First-principles data

Crystal & Symmetry & Case & Theory & Remark & Substitution energy [eV] \\
\hline
6H-CSi & P6_3mc & P_{C} (site 1 of 3), 1 out of 24 & SevenNet-l3i5 (machine-learned potential) & - & 1.4 \\
AgCu4Sm & F-43m & Pd_{Ag}, 1 out of 4 & PET-OMat-S (machine-learned potential) & not the ground state & -0.7 \\
AsIn4P3 & P-43m & Si_{P}, 1 out of 12 & DFT (PBE) & doubtful & 1.6 \\
Cd2Te3Zn & I-4m2 & Mn_{Zn}, 1 out of 5 & DFT (PBE) & doubtful & 0.4 \\
Nb2Ru2TaW & P4mm & vanadium-for-Ta substitution, 1 out of 4 & SCAN & doubtful: it includes the strain energy of another functional's geometry & 0.3 \\
Al12Nb & Im-3 & Ga_{Al}, 1 out of 24 & PET-MAD-S 1.6 (machine-learned potential) & - & 0.0 \\
AlGaNP & R3m & Si substituting for P, 1 in 7 & PBEsol+D3(BJ) & doubtful: it includes the strain energy of another functional's geometry & 2.2 \\
O6SiSnZn2 & R3 & Ga_{Zn} (6-fold site), 1 out of 8 & DFT (PBE) & - & 0.7 \\
C3Nb2Ta2 & R3m & vanadium-for-Ta substitution (3-fold site), 1 out of 8 & DFT (PBEsol) & - & 0.4 \\
HfZrN2 & Pmma & C substituting for N (next to 4 Hf and 2 Zr), 1 in 16 & DFT (PBE) & doubtful: it includes the strain energy of another functional's geometry & 1.7 \\
Al4Sr & I4/mmm & Y_{Sr}, 1 out of 5 & r2SCAN meta-GGA & - & 0.2 \\
BiCo3InS2 & R-3m & Sn_{Bi}, 1 out of 4 & DFT (PBEsol) & - & -0.8 \\
Ga4P2AsSb & P3m1 & Se substituting for Sb, 1 in 4 & DFT (PBE) & doubtful & -0.6 \\
Al2AsSb & P2 & Sn_{Al} (site 2 of 2), 1 out of 12 & DFT (PBEsol) & - & 1.2 \\
PtS4Te4Zr3 & Pm & As_{S} (site 1 of 4), 1 out of 8 & r²SCAN+D3(BJ) & - & 1.9 \\
Co6NbTa & P4/mmm & Zr_{Ta}, 1 out of 4 & DFT (PBE) & - & 0.3 \\
GeO6Si2 & C2 & Ga_{Si}, 1 out of 8 & MACE-MPA-0 (machine-learned potential) & - & 4.5 \\
Ag5IO6 & R-3c & Zn_{Ag} (9-fold site), 1 out of 10 & PBE+D4 & doubtful: it includes the strain energy of another functional's geometry & -2.4 \\
CoNiSi4 & P4/mmm & Fe_{Co}, 1 out of 4 & AM05 & doubtful: it includes the strain energy of another functional's geometry & 0.4 \\
GeRu4Si3 & R3 & Bi_{Si}, 1 out of 12 & DFT (PBE) & doubtful: it includes the strain energy of another functional's geometry & 3.5 \\
HfO4Zr & P-4m2 & Sc_{Hf}, 1 out of 4 & SevenNet-l3i5+D3(BJ) (machine-learned potential) & - & 2.6 \\
CuPt-ordered GaInSb2 & - & As_{Sb} (next to 3 Ga and 1 In), 1 out of 14 & MACE-MPA-0 (machine-learned potential) & - & 0.0 \\
Si8Ti3Zr & Amm2 & Sb_{Si} (next to 4 Si and 4 Ti), 1 out of 24 & PET-OMat-S (machine-learned potential) & - & 1.2 \\
C4Ti3W & R-3m & Mg_{Ti} (site 2 of 2), 1 out of 12 & MACE-MPA-0 (machine-learned potential) & - & 3.3 \\